Calculated properties

InAl$_2$GaO$_6$ (Cm, no. 8) by LDA (remark: doubtful: it includes the strain energy of another functional's geometry) → energy of mixing ΔE$_{mix}$ (reference states: InAl$_3$O$_6$ and InGa$_3$O$_6$, both in space group Cm) 15.77 meV per atom